DFT results

Q: What does rev-vdW-DF2 give for the band of the wag of BH2 bonded to Ge and Si (mixed with the bend of SiH bonded to B and two Si; the higher in wavenumber of 2 such; one mode per cell) at the reacting site after the step BH3(g) → BH2* + H* (at the two atoms of one dimer (bare Si and bare Ge)) on H/Si(001)-(2×1) (fully covered apart from the reacting sites) (2.4 nm² cell) (remark: the product may have lower forms)?
A: The harmonic frequency is 742 cm^-1.